Calculated properties

We ran r²SCAN+rVV10 on the reaction Ga-O + NH3 → Ga-NH2 + H-O of one molecule with one Ga-O bond in amorphous Ga2O3 (at one 2.01 Å bond picked as typical, with the attacked Ga bonded to 6 O, and the leaving O to 3 Ga at angles of 112° and 136° to the bond) (remark: barely checked against measurements; a learned potential made the glass; other bonds change too; probably about 0.2 eV too low, to judge by coupled cluster on molecules; the search is unsure in glasses with a metal; a higher saddle may lie on the way) and found that its activation barrier (from the molecule's lowest state beside the bond) is 0.96 eV.
When Si<sub>3</sub>H<sub>8</sub>* → SiH<sub>3</sub>SiHSiH<sub>3</sub>* + H* on the Ni-terminated δ-Ni<sub>2</sub>Si(100) surface (b < a < c setting) with 13.4 Si/nm² preadsorbed (cell cross-section 1.05 nm^2) is calculated with r²SCAN+rVV10//rev-vdW-DF2 (remark: the same calculation in rev-vdW-DF2 missed its lab check on clean surfaces' barriers; the surface itself rearranges), the reverse activation barrier from the separately adsorbed products is 2.28 eV.
We ran HSE06 on r²SCAN+rVV10 geometries on Mg,Ta-codoped polar orthorhombic Hf<sub>0.5</sub>Zr<sub>0.5</sub>O<sub>2</sub> (Pca2₁) with 3.12% Mg and 6.25% Ta on the cation sites (zero stress, single Zr<sub>15</sub>Hf<sub>14</sub>Ta<sub>2</sub>MgO<sub>64</sub> SQS, lowest-energy unconstrained switching path found, 32 f.u. reversed) (remark: not checked against measurements) and found that its switching barrier is 60.9 meV per formula unit.
We ran r²SCAN on the germanium–zirconium complex (Ge<sub>Al</sub>–Zr<sub>Al</sub>) in corundum (Al<sub>2</sub>O<sub>3</sub>) (charge-state-specific ground-state geometry) (remark: not checked against measurements) and found that its relaxation volume (charge -2, Fermi level at the valence band top) is 28.9 Å³, its relaxation volume (charge -2, Fermi level at the conduction band bottom) is 13.0 Å³, its slope of the formation energy with tensile biaxial strain in the (001) plane (charge -2, Fermi level at the valence band top) is -1169 meV/% and its slope of the formation energy with tensile strain under uniaxial stress along [100] (charge -2, Fermi level at the valence band top) is -412 meV/%.
When vacancies created by randomly removing Cr atoms in cubic Cr<sub>3</sub>Si (No. 223) (defect concentration 8% on the Cr sublattice, 6.2 per 100 sites overall, FM starting configuration) is calculated with PBEsol (remark: from only one cell), the root-mean-square displacement of the atoms from their lattice sites is 0.06 Å and the largest principal strain against the perfect crystal at equal volume (in any cell, uncertain by up to 2 points) is 0.7 %.
When the reaction Sn* + 4 F* + HNMe2(g) → Sn vacancy + SnF3(NMe2)(g) + HF(g) at a top Sn atom (originally bonded to 5 O and 1 F) on fluorinated rutile SnO2(110), with 9.3 F per nm² (1.29 nm² cell) is calculated with ωB97M-V//r²SCAN+rVV10 (remark: r2SCAN+rVV10 missed its lab check on which materials etch; sensitive to the slab's thickness), the overall reaction energy per atom removed is 6.27 eV.
We ran r²SCAN on ZrO2 (P21/c) (baddeleyite structure, axes a < b < c, β = 99°, in tension along [010], other stresses relaxed) and found that its true tensile stress (at 11.2% tensile strain) is 25.4 GPa, its true tensile stress (at 11.6% tensile strain) is 25.3 GPa and its true tensile stress (at 11.9% tensile strain) is 24.1 GPa.
We ran HSE06 ΔSCF on r²SCAN geometries on a Zn atom (neighbours O at 1.92, 2.00 and 2.06 Å; H at 1.64 Å; nearest metal Zn at 2.98 Å; 1.64 Å from the defect) at an O vacancy holding one H (charge -1; as H on metal; the missing O was bonded to 2 In and 2 Zn; nearest metals In at 1.7 Å, In at 2.1 Å, Zn at 2.3 Å, Zn at 2.3 Å and In at 3.2 Å) in amorphous InGaZnO_x (In/Ga/Zn molar ratio 4/2/3) (remark: not checked against measurements; a learned potential made the glass; metals trap two of the electrons, and in HSE06 such forms are almost never as stable as charge +1; without the cell's charged background, about 0.2 eV higher per unit of positive charge) and found that its core-level Zn 2p binding-energy shift (relative to its element's mean in the defect-free film) is -0.05 eV.